Within PET-OMAD-S (machine-learned potential), Pb3Se2Sn2Te3 [C2/m, no. 12] is found to have a volume of 30 Å³ per atom.

GaInNa2S4 [I-4, no. 82] was studied in SevenNet-0 (machine-learned potential) (remark: doubtful: it relaxed to a cell whose proportions differ from the given one's by over 8%), where its shear modulus (Hill average) equals 10.06 GPa, its Young's modulus (Hill average) equals 27.30 GPa, its elastic constant C11 equals 54.88 GPa, its elastic constant C12 equals 27.12 GPa, its elastic constant C13 equals 29.09 GPa and its elastic constant C33 equals 29.48 GPa.

P substituting for S in In6Se5S [P3m1] (1 in 4) was studied in rVV10 (remark: doubtful), where its net spin moment of the cell equals 0.333 μB and its largest spin moment on one atom equals 0.062 μB.

IrLa6O12 [R-3, no. 148] was studied in DFT-r2SCAN, where its largest spin moment on one atom equals 1.399 μB.

Within DFT-r2SCAN, NbSn5 [Pmma, no. 51] is found to have a lattice constant a of 9.883 Å, a lattice constant b of 4.091 Å and a lattice constant c of 7.378 Å.

Within DFT-HSE06, La3NbO7 [Cmcm, no. 63] is found to have an energy of formation of -3.5 eV per atom.

Co2Fe3Ni7 [Pmmm, no. 47] was studied in EAM (force field), where its shear modulus (Hill average) equals 65.80 GPa, its Young's modulus (Hill average) equals 173.6 GPa and its Poisson's ratio (Hill average) equals 0.319.

Within DFT-PBEsol, Nb9Ta [P4/mmm, no. 123] is found to have a density of states within about 0.2 eV of the Fermi level of 1.485 states/eV per atom.

ZrCoC [P-62m] was studied in HSE12s, where its computed band gap equals 0.0 eV.

Within vdW-DF2, NbMn8Ru3 [P3m1] is found to have a density of states within about 0.4 eV of the Fermi level of 1.181 states/eV per atom.

A neutral missing Ir atom in IrRhW2 [I4/mmm, no. 139] (32-atom cell) was studied in DFT-r2SCAN, where its density of states within about 0.4 eV of the Fermi level equals 0.552 states/eV per atom.

The (10-10) surface of CuIn6Sb2 [P-62m, no. 189] (6.8 Å film) was studied in MACE-MPA-0 (machine-learned potential), where its surface energy equals 0.3 J/m².